{"compound": "clean AlN(10-10) surface", "system": "As atom (in AsH2; bonded to 2 H, and to 2 Al of the surface) of reacted AsH3 (split into AsH2 (on Al) and H (on N)), at a coverage of 1.08/nm²", "method": "HSE06 ΔSCF on r²SCAN+rVV10 geometries", "remark": "its lab check passed, but had no case like this; its calibration, in a metal, may not carry over; other products may be lower", "BE(As 3d5/2) relative to E_vac of the surface prior to adsorption (single-line experimental calibration) [eV]": 46.60}
{"compound": "clean In0.5Ga0.5As(110) surface", "system": "surface As atom (bonded to H, 2 Ga and In; 0.6 Å below the adsorbate-free surface's top heavy atom) beside reacted HBr (split into Br (on In) and H (on As)), at a coverage of 0.69/nm²", "method": "r²SCAN ΔSCF on r²SCAN+rVV10 geometries", "remark": "its lab check passed, but had no case like this; the alloy is an ordered stand-in; its calibration, in a metal, may not carry over; other products may be lower", "BE(As 3d5/2) relative to E_vac of the surface prior to adsorption (single-line experimental calibration) [eV]": 46.21}